r²SCAN run on rhombohedral Sr2CoGe (space group No. 160), -2% uniaxial strain parallel to [0001] finished: average Poisson strain = 0.191 %
PBEsol run on tetragonal Co3Pt (space group No. 139), -1.5% uniaxial strain parallel to [001] finished: average Poisson strain = 0.578 %
PBEsol run on NiO (space group R-3m), -0.75% uniaxial strain along [1-100] finished: average Poisson strain = 0.285 %
r²SCAN run on NiTi (space group P-3), +0.5% uniaxial strain along [0001] finished: average Poisson strain = -0.187 %
PBEsol run on Rh4Co5Ni (space group P-6m2), +2% uniaxial strain along [11-20] finished: average Poisson strain = -0.565 %
HSE06 run on LiNbO3-type ZnTiO3, +2.4% uniaxial strain parallel to [0001] finished: average Poisson strain = -0.526 %
r²SCAN run on tetragonal Sr2Pt4Ga3Al (space group No. 115), -1% uniaxial strain parallel to [001] finished: average Poisson strain = 0.524 %
r²SCAN run on rhombohedral Ti3NiS6 (space group No. 148), +3% uniaxial strain parallel to [1-100] finished: average Poisson strain = -0.622 %
HSE06 run on rhombohedral TiSn3S7Se (space group No. 160), -1% uniaxial strain parallel to [0001] finished: average Poisson strain = 0.210 %
r²SCAN run on rhombohedral Cr3Mo3Si2 (space group No. 148), +1% uniaxial strain parallel to [1-100] finished: average Poisson strain = -0.277 %
r²SCAN run on trigonal Hg3SSe2 (space group No. 156), +2% uniaxial strain parallel to [0001] finished: average Poisson strain = -0.645 %
r²SCAN run on Sc6RuTe2 (space group P-62m), -0.75% uniaxial strain along [1-100] finished: average Poisson strain = 0.600 %
HSE06 run on rhombohedral Mg2InSbO6 (space group No. 146), -1% uniaxial strain parallel to [0001] finished: average Poisson strain = 0.244 %
r²SCAN run on trigonal VTi2Si3C6 (space group No. 156), +1% uniaxial strain parallel to [11-20] finished: average Poisson strain = -0.239 %
r²SCAN run on tetragonal ordered In2.5Ga0.5Te4 (space group No. 82), -3% uniaxial strain parallel to [001] finished: average Poisson strain = 0.946 %
r²SCAN run on hexagonal Ta2Nb2MoP5 (space group No. 187), -2.25% uniaxial strain parallel to [11-20] finished: average Poisson strain = 0.556 %
r²SCAN run on tetragonal Nb2Mo5 (space group No. 139), +0.8% uniaxial strain parallel to [110] finished: average Poisson strain = -0.267 %
r²SCAN run on tetragonal BaMgAg2Al (space group No. 119), +1% uniaxial strain parallel to [110] finished: average Poisson strain = -0.397 %
r²SCAN run on rhombohedral Bi (space group R-3m), +1.5% uniaxial strain along [11-20] finished: average Poisson strain = -0.618 %
r²SCAN run on Au2Ag2Ga (space group P4/mbm), -1% uniaxial strain along [110] finished: average Poisson strain = 0.464 %
r²SCAN run on TaW4MoAs6 (space group P3m1), -0.8% uniaxial strain along [0001] finished: average Poisson strain = 0.491 %
HSE06 run on ferroelectric LiTaO3, +1% uniaxial strain parallel to [1-100] finished: average Poisson strain = -0.181 %
HSE06 run on rhombohedral Li2CaPbCl6 (space group No. 146), -1.5% uniaxial strain parallel to [0001] finished: average Poisson strain = 0.285 %
r²SCAN+rVV10 run on rhombohedral PbSrPBr (space group No. 160), +1% uniaxial strain parallel to [1-100] finished: average Poisson strain = -0.310 %